tetragonal ZnNi2F6 in P42/mnm, at T = 600 K by r2SCAN+U -> frequency ω at which the normalized cumulative κ_L reaches 50% 84 1/cm, frequency ω at which the normalized cumulative κ_L reaches 90% 204 1/cm
LiLa4AuO8 in Cmmm, holes by r2SCAN + spin-orbit coupling -> peak τ-scaled power factor σS²/τ at 300 K 9.4 ×10¹⁰ W/(m K² s), peak τ-scaled power factor σS²/τ at 600 K 16 ×10¹⁰ W/(m K² s), peak τ-scaled power factor σS²/τ at 900 K 20 ×10¹⁰ W/(m K² s)
rhombohedral P2TeSe6 in R3 by r2SCAN+rVV10 -> average second-order on-site IFC of P atoms 280 N/m, average second-order on-site IFC of Te atoms 116 N/m, average second-order on-site IFC of Se atoms 108 N/m
trigonal actinium oxide (Ac2O3) in P-3m1, free carriers (electrons) by r2SCAN + spin-orbit coupling -> maximum PF/τ at 300 K with a Seebeck coefficient of at least 100 μV/K in magnitude 19 ×10¹⁰ W/(m K² s)